crystal, symmetry, method, E_form [eV/atom], experiment
rock-salt potassium bromide, "Fm-3m, cubic", PBE+D3, -1.81, "formation enthalpy = -394 kJ/mol, or -2.04 eV/atom (298 K)"
cubic LuIr2, "Fd-3m, cubic", GGA-PBEsol, -0.77, -
chalcopyrite copper aluminum disulfide, -, GGA-PBEsol, -0.83, -
Hf2SnC MAX phase, P63/mmc, SCAN, -0.82, -
c-boron phosphide, -, "PET-OMat (a learned potential that was trained on PBE), at its own relaxed structure and not DFT's", -0.42, "formation enthalpy = -115.5 kJ/mol (cubic, 298 K)"
tetragonal NaYTe4O10, "P4_2/nbc, tetragonal", GGA-PBE, -1.55, -
CsCl-type thallium(I) bromide, -, vdW-DF3-opt2, -0.85, "formation enthalpy = -172 kJ/mol, or -0.891 eV/atom (298 K)"
orthorhombic Cs2Sb, "Pnma, orthorhombic", "r2SCAN+rVV10, corrected for spin-orbit coupling", -0.62, -